seifertite (silica), at 8 GPa | PBE | ΔH relative to Pa-3 -291.9 meV/atom